With PBEsol, we obtain for Se substituting for S (next to 3 Ba, 2 Ca and 1 Sr) in Ba2SrCaS4 (P2/m) (25% Se) a calculated widest gap near the Fermi level of 1.918 eV and a calculated gap between filled and empty levels of 1.918 eV.
Calculations on In_Hg in HgGeF6 (R-3, No. 148) (1 in every 4 substituted) with optB88-vdW (remark: doubtful: it includes the strain energy of another functional's geometry) yield a substitution energy of -2.63 eV.
Calculations on the (100) surface of LaPt2Ge (Pnma) (11.4 Å film) with r²SCAN yield a mean distance to the nearest neighbour of 2.636 Å, a distance between the film's outermost nuclei of 9.876 Å and a shortest distance between two atoms of 2.512 Å.
Calculations on the (010) surface of TiGa2F8 (C2/m) (3.4 Å film) with r²SCAN yield an ionization energy of 8.01 eV.
Calculations on the BaCaSn(001) surface (Pnma, No. 62) (film thickness 4.8 Å) with r²SCAN yield an ionization energy of 2.20 eV.
With EAM (force field), we obtain for Ta2MoFe (Fm-3m, No. 225) (remark: without LO-TO splitting) a highest zone-center phonon frequency of 218 cm-1.
With r²SCAN+SOC, we obtain for V_Ag^0 (next to 11 Ag and 1 Sc) in ScAg8 (I4/mmm, No. 139) (27-atom supercell) a density of states within about 0.4 eV of the Fermi level of 0.462 states/eV per atom.
Calculations on Al_B in Ga3BP4 (Amm2, No. 38) (1 in every 4 substituted) with r²SCAN yield a calculated widest gap near the Fermi level of 1.396 eV and a calculated gap between filled and empty levels of 1.396 eV.